Simulation summary

V2NbFe (Fm-3m) | HISS | atomic volume: 13.1 A^3/atom
cubic PdPtIn₂ (Fm-3m) | MACE-MPA-0 (machine-learned potential) | atomic volume: 18.0 A^3/atom
RbKMg2Sb2 (P4mm) | PBEsol+D3(BJ) | atomic volume: 30.1 A^3/atom
tetragonal TiRu₄Al₃ (I4/mmm) | rVV10 | atomic volume: 14.1 A^3/atom
orthorhombic Ru₂PtNi (Cmmm), +0.8% (100) biaxial strain | AM05 | atomic volume: 13.1 A^3/atom
triclinic SnPbC₂Si₈ (P1) | HSE06 hybrid DFT | atomic volume: 18.2 A^3/atom
VF2Cl2 (P2/c), at 4.5 GPa | rVV10 | atomic volume: 16.1 A^3/atom
rhombohedral Ta₃Sb₂ (R-3m) | HSE06 hybrid DFT | atomic volume: 21.0 A^3/atom